| Compound | Symmetry | Case | Theory | Remark | Result |
|---|---|---|---|---|---|
| CuNbSe$_{2}$(11$\bar{2}$0) surface | P6$_{3}$mc | film 8.8 angstroms in thickness | PBEsol | - | calculated band gap 0.00 eV |
| InTi$_{2}$N MAX phase | - | Ca replacing In, site fraction 1/8 | r²SCAN | - | unit-cell edge length a 3.082 Å; unit-cell edge length c 14.17 Å; doped-site bond distance d$_{avg}$, averaged over the 12 nearest neighbours 3.083 Å; volumetric strain based on volume per atom 1.916 % |
| GaAl5P5As | P3m1 | Zn substituting for Al (site 4 of 5), 1 in 20 | BEEF-vdW | doubtful | total spin moment per cell 0.443 μ_B; largest local spin magnetic moment μ$_{spin}$ 0.032 μ_B |
| fergusonite YNbO4 | C2/c | In substituting for Nb, 1 in 4 | r²SCAN | - | substitution energy 8.88 eV |
| Ni$_{2}$PdCo$_{3}$(11$\bar{2}$0) surface | P$\bar{6}$m2 | film 5.1 angstroms in thickness | PET-OMat-S (machine-learned potential) | - | E$_{surf}$ 2.09 J/m2 |
| Al$_{4}$CuTi | I4/mmm | - | r²SCAN | - | average DOS within approximately ±0.4 eV of the Fermi level 0.746 states/eV per atom |
| In$_{2}$CuAu$_{6}$(001) surface | P4$_{2}$/mnm | film 8.0 angstroms in thickness | r²SCAN | - | average DOS within approximately ±0.2 eV of the Fermi level 0.395 states/eV per atom |
| CaRh2 | Fd-3m | neutral N interstitial, 24-atom cell, Ca-rich | LAK | doubtful: it includes the strain energy of another functional's geometry | defect formation energy 0.50 eV |
| CuLaCa$_{2}$ | P4mm | - | PBEsol | - | B$_{0}$ 27 GPa |
| HgCdBeTe$_{3}$ | Cm | neutral H in an interstitial position, supercell size: 36 atoms, reference: pure elements | PBEsol | doubtful | defect formation energy 1.50 eV |
| cubic perovskite rubidium nickel trifluoride | - | - | PBEsol+DMFT | - | largest paramagnetic-state d-shell local moment at long times 1.931 μ_B; maximum short-time (τ = 0) d-shell moment 1.948 μ_B |
| Rb2NiSb2 | Cmcm | (100) surface, 11.0 Å film | PBEsol | - | WF 2.97 eV |
| LaBa$_{3}$S$_{4}$ | P2/c | - | PBEsol | - | average DOS within approximately ±0.4 eV of the Fermi level 0.293 states/eV per atom; Hill shear modulus 30.27 GPa; modulus of elasticity (Hill average) 76.79 GPa; VRH Poisson's ratio 0.269; v$_{L}$ (polycrystal) 4.466 km s⁻¹; isotropic aggregate V$_{S}$ 2.513 km s⁻¹ |
| RhMg$_{2}$(110) surface | Cmcm | film 12.4 angstroms in thickness | LDA | doubtful: it includes the strain energy of another functional's geometry | E$_{surf}$ 1.51 J/m2 |
| Ba3As | R-3m | (11-20) surface, 9.2 Å film | r²SCAN | - | WF 2.26 eV |
| NiMnCl$_{6}$ | P$\bar{3}$1m | - | rVV10 | - | largest local spin magnetic moment μ$_{spin}$ 2.722 μ_B |